Calculated properties

Within r2SCAN+rVV10, C$_{14}$H$_{12}$Br$_4$Hg$_2$N$_4$ (P$\bar{1}$) is found to have a H 1s orbital occupancy per atom of 0.7, a centre of gravity of the occupied H 1s states with respect to the top of the valence band of -5.94 eV, a Br 4p orbital occupancy per atom of 5.5 and a centre of gravity of the occupied Br 4p states with respect to the top of the valence band of -1.62 eV.